DFT results

β-quartz silicon dioxide, -1% biaxial strain in the (10-10) plane | DFT (LDA) | strain energy per atom 1.602 meV per atom | ⟨σ∥⟩ (tension positive) -1.881 GPa
ordered Mg0.5Zn0.5Al2O4 in F-43m, +1.5% biaxial strain in the (001) plane | rigid-ion Morse (force field) | strain energy per atom 2.701 meV per atom | ⟨σ∥⟩ (tension positive) 3.030 GPa